crystal; space group; theory; result
MgCu₃H; Pm3̄m, #221; r²SCAN; "density 6.58 g/cm³; energy above competing phases 197 meV/atom; cohesive energy 3.07 eV/atom; states at Fermi level 0.22 per eV per atom"
K₃In₃Si₂₀; Pm3̄n, #223; r²SCAN; computed band gap 0.8 eV
TlAgAlOF₅; Imma, #74; r2SCAN+rVV10, without spin-orbit coupling, over all directions; mean electron mass 0.74 electron masses
Ba4SrFeSb2O12; I4/mmm; r2SCAN+U; computed band gap 0.8 eV